{"compound": "dissociation of adsorbed HCOOH into adsorbed CHOH and O on O-precovered Ru(10-15) (8.9 O atoms per nm²)", "system": "slab area 1.35 × 10⁻¹⁴ cm² per cell", "method": "harmonic transition-state theory on optB88-vdW//rev-vdW-DF2", "remark": "the same calculation in rev-vdW-DF2 missed its lab check on clean surfaces' barriers; the barrier may be too high, as the path starts above the reactants' lowest state; the layer rearranges into a higher form than its reference, and a lower one may exist; the search may have missed a lower arrangement of the layer", "200 °C forward rate constant, log10(k/s⁻¹)": -3.4, "300 °C forward rate constant, log10(k/s⁻¹)": -0.7, "400 °C forward rate constant, log10(k/s⁻¹)": 1.2, "log10 of the reactive uptake coefficient at 300 °C, excluding site blocking by the layer": -9.0}
{"compound": "a-InGaZnO4 surface at a coverage of 6.9 OH/nm²", "system": "band of the C-C stretch of CH3 bonded to C (mixed with the rock of CH3 bonded to C; skeletal bend at C bonded to three C and N; the highest in wavenumber of 3 such; 2 modes per cell) at the reacting site before the step O-H* + O-SiH2(NHtBu)* → (O)2SiH2* + tBuNH2 (earlier: SiH2(NHtBu)2 binds at O-H and loses NHtBu as tBuNH2), computational cell 1.2 nm² in area", "method": "rev-vdW-DF2", "remark": "one small patch, and a learned potential made the glass", "mean length of the bonds involved in the stretch [angstrom]": 1.535}
{"compound": "a rearranged form of bare monoclinic ZrO2(001), after replacing 0.9 O per nm² by 2 F each", "system": "1.07 nm² cell", "method": "RPBE//r²SCAN+rVV10", "remark": "a rebuilt layer, which a real surface needn't reach", "vacuum-level shift ΔE_vac from the unmodified surface, with the slab-interior potential as reference [eV]": -0.06}
{"compound": "hexagonal molybdenum(IV) telluride", "system": "interstitial Ru, Δμi = 0 for all elements, relative to the elemental phases", "method": "HSE06 hybrid DFT", "remark": "a lower state may be missing; a hybrid suits this metal reservoir poorly; not checked against measurements", "ΔHf (EF = E_VBM + Eg/2) [eV]": 1.61, "preferred defect charge q with the electron chemical potential at mid-gap [e]": 0.00, "charge-state +1 formation energy (EF at the VB maximum) [eV]": 1.24, "charge-state 0 formation energy (EF at the VB maximum) [eV]": 1.61, "charge-state -1 formation energy (EF at the VB maximum) [eV]": 2.42, "charge-state -2 formation energy (EF at the VB maximum) [eV]": 3.62}
{"compound": "a-Al2O3 with OH coverage of 7.2 nm⁻²", "system": "Ru atom (in a molecule with no bond to the surface; bonded to 10 C) of intact adsorbed (2,4-dimethylpentadienyl)(ethylcyclopentadienyl)ruthenium, surface coverage 0.90 nm⁻²", "method": "r²SCAN+rVV10", "remark": "one small patch, and a learned potential made the glass; the surface is metastable, as it has a lower form", "shortest Ru-C bond distance [angstrom]": 2.15, "largest bonded Ru–C distance [angstrom]": 2.22, "perpendicular height above the outermost heavy atom of the adsorbate-free substrate [angstrom]": 1.9}
{"compound": "monoclinic (P21/c) ZrO2 where Y occupies 3.12% of the cation sites and H occupies 1.56% of the anion sites", "system": "unstressed, disorder represented by a single Zr31YO63H quasirandom cell", "method": "r²SCAN+rVV10", "effective CN of Y": 6.9, "mean bond length of yttrium atoms [angstrom]": 2.244, "effective CN of Zr": 6.7, "mean bond length of zirconium atoms [angstrom]": 2.141, "effective CN of O": 3.4, "mean bond length of oxygen atoms [angstrom]": 2.144}
{"compound": "Zn at the Σ7 (111) twist grain boundary of fcc Cu", "system": "number of solute atoms per unit GB area = 0.86 nm⁻²", "method": "r2SCAN meta-GGA", "remark": "this method missed its lab check", "segregation energy at the most stable site, relative to the most stable site in bulk Cu (negative = bound) [eV]": -0.06}
{"compound": "(100) surface of molybdenum, initially bare, with 5.1 nitrogen atoms added per square nanometer", "system": "recoil ejection of Mo from the surface, outward normal kick of 7.589 eV, Mo site with 9 Mo-Mo and 2 Mo-N bonds to the surface, 0.44 Å down from the uppermost atom, 0.79 nm² surface cell at 0 K, one trajectory", "method": "r²SCAN molecular dynamics", "ΔPE at 14.81 fs [eV]": 1.33, "ΔPE at 28.15 fs [eV]": 2.61, "ΔPE at 47.8 fs [eV]": 4.18, "ΔPE at 70.25 fs [eV]": 5.42, "ΔPE at 98.32 fs [eV]": 6.14, "ΔPE at 137.62 fs [eV]": 6.57}
{"compound": "elemental tantalum", "space_group": "P4_2/mnm, tetragonal", "system": "interstitial C, p(CH4) = p(H2) = 1 bar, assuming no compound formation", "method": "r2SCAN meta-GGA", "remark": "this method missed its lab check on heats of solution; beyond the dilute limit, so only a formal value", "log10 of the equilibrium concentration of dissolved C in atoms per host atom at 100 °C": 3.7, "log10 of the equilibrium concentration of dissolved C in atoms per host atom at 400 °C": 4.2, "log10 of the equilibrium concentration of dissolved C in atoms per host atom at 800 °C": 4.7}
{"compound": "wurtzite aluminium nitride", "system": "nitrogen–aluminum divacancy (V_N–V_Al), total magnetic moment 0 μB for q = +2 and 1 μB for q = +1", "method": "HSE06 hybrid DFT", "remark": "the spin is unsure; may be a broken-symmetry spin state; the carrier moves to other atoms on the way, and a lower barrier may exist; the carrier changes its orbital on the way; such barriers missed their lab check, and real ones can be far lower", "classical hole capture barrier at charge +1 from the configuration coordinate diagram [eV]": 0.23, "Marcus activation energy for hole capture by the defect in charge state +1 [eV]": 0.10}
{"compound": "Hf0.5Zr0.5O2 (Pca2₁)", "system": "uniform switching with polar-spacer interchange, (101) film, ε_biax = +1%, one quasirandom Hf16Zr16O64 cell", "method": "DFT-LDA", "remark": "not checked against measurements; another path to the same state is lower", "polarization switching barrier [meV per formula unit]": 114.7}
{"compound": "hafnon (hafnium(IV) silicate)", "system": "H–La defect pair (H_i–La_Hf), charge +2, spin 1, about C1 symmetry, nucleus: Hf with 8 O at 2.03 to 2.30 Å, 2.09 Å from the atom with the most spin", "method": "HSE06 hybrid DFT", "remark": "the defect's images may have set the spin's place", "spin-up minus spin-down electron count in the atom's Voronoi cell [electrons]": -0.013, "s-orbital spin population in the atom's PAW sphere [electrons]": -0.001, "p-projected spin magnetization within the atom's PAW sphere [electrons]": -0.001, "d-orbital spin population in the atom's PAW sphere [electrons]": -0.012}